Simulation summary

rhombohedral VTi2Zr2C5 (R-3m, No. 166), phosphorus on the carbon site (next to 3 Ti and 3 Zr), 1 in 20 by HSE06 → ΔE_sub 0.65 eV
bixbyite In2O3 (Ia-3, No. 206), titanium on the indium site (site 1 of 2), 1 in 16 by SCAN+rVV10 (remark: doubtful: it includes the strain energy of another functional's geometry) → ΔE_sub -3.42 eV
tetragonal MoLa2O5 (I4/m, No. 87), antimony on the molybdenum site, 1 in 4 by PBEsol → ΔE_sub 2.14 eV
triclinic KGeTe3 (P-1, No. 2), rubidium on the potassium site, 1 in 6 by TM (remark: doubtful: it includes the strain energy of another functional's geometry) → ΔE_sub -0.08 eV
hexagonal Mn3Cu9La2P7 (P-6, No. 174), antimony on the phosphorus site (next to 3 Cu and 6 Mn), 1 in 14 by PET-OMat-S (machine-learned potential) (remark: not the ground state) → ΔE_sub 1.26 eV
PtTa2Se6, Mo substituting for Ta in a sheet, 1 in 6 by PBEsol → ΔE_sub 1.12 eV
Heusler InAu2Zr, copper on the gold site, 1 in 16 by r²SCAN+D3(BJ)-ATM → ΔE_sub 0.67 eV
orthorhombic Ge6Si5C (Pmm2, No. 25), indium on the silicon site (site 2 of 5), 1 in 20 by MS-PBEl (remark: doubtful: it includes the strain energy of another functional's geometry) → ΔE_sub 0.31 eV
trigonal Pt2YB (P3_212, No. 153), cobalt on the platinum site, 1 in 18 by PBEsol → ΔE_sub 1.40 eV
tetragonal Pd5Ti3 (P4/mmm, No. 123), lithium on the titanium site (next to 9 Pd and 5 Ti), 1 in 12 by r2SCAN → ΔE_sub 0.59 eV
rhombohedral MoBi6O12 (R-3, No. 148), sulfur on the oxygen site (next to 2 Bi), 1 in 24 by LDA (remark: doubtful: it includes the strain energy of another functional's geometry) → ΔE_sub 4.44 eV
monoclinic Ti2Hf3C5 (C2/m, No. 12), niobium on the titanium site, 1 in 6 by PET-OMAD-S (machine-learned potential) → ΔE_sub -0.03 eV
monoclinic Mo4Se3Te5 (Pm, No. 6), bromine on the selenium site (site 1 of 3), 1 in 6 by rev-vdW-DF2 → ΔE_sub 0.77 eV
Y4CuSn8 (Pmm2), Lu substituting for Y (site 2 of 4), 1 in 8 by HSE06 → ΔE_sub 0.41 eV
tetragonal GaInAs2 (I-42m, No. 121), tin on the indium site (site 1 of 2), 1 in 8 by MS0 (remark: doubtful: it includes the strain energy of another functional's geometry) → ΔE_sub 0.92 eV
monoclinic In2Y4O (P2_1/m, No. 11), phosphorus on the oxygen site, 1 in 4 by HSE06 → ΔE_sub 4.41 eV